Computed values

At the r²SCAN level, Ca4CdS5 [R3m] shows a volumetric mass density of 2.41 g cm⁻³, a formation energy ΔEcp relative to the most competing phases of 272 meV/atom and an E_coh of 4.28 eV/atom. According to r²SCAN with independent particles and HSE06's gap, at long wavelengths, Ga7AlO12 [P-1] has a long-wavelength birefringence in the independent-particle approximation of 0.022 and a n(0) (IPA) of 1.84. According to r²SCAN, L21 Au2ZrIn (remark: with spin-orbit coupling) has a formation energy ΔEcp relative to the most competing phases of 41 meV/atom. According to r²SCAN+rVV10, Sc3AsTe3 [Pm-3m] (temperature: 300) (remark: without scattering by electrons; metallic, and in good metals electrons carry most of the heat; the lattice part leaves out scattering by electrons, so may be too high) has a lattice thermal conductivity along the most conductive direction at room temperature (BTE, r2SCAN) of 6.01 W/(m K), an average lattice thermal conductivity κL at room temperature without isotope scattering (Boltzmann transport equation, r2SCAN) of 6.13 W/(m K), a phononic thermal conductivity κph parallel to the crystallographic a axis at room temperature from the BTE at the r2SCAN level of 6.01 W/(m K), a phonon thermal conductivity along b at room temperature from r²SCAN Boltzmann transport calculations of 6.01 W/(m K) and a lattice thermal conductivity κL in the c direction at room temperature from the phonon BTE with the r2SCAN functional of 6.01 W/(m K). According to HSE06, with r²SCAN's spin-orbit correction, carlfriesite (CaTe3O8) has a calculated bandgap of the photodiode absorber of 3.66 eV. According to strained cells' levels (r²SCAN, without spin-orbit coupling), BaSr3Bi2O [I4mm] (temperature: 600, bands: hse06, carriers: electrons, doping: 19) has a CBM deformation potential E_def of 2.8 eV. According to r²SCAN, V6AlSn [Pm-3] has a G of 67 GPa and a Young's modulus of 170 GPa. According to r²SCAN+rVV10, SnV4O12 [P-1] has an average volume per atom of 11.7 Å³ per atom.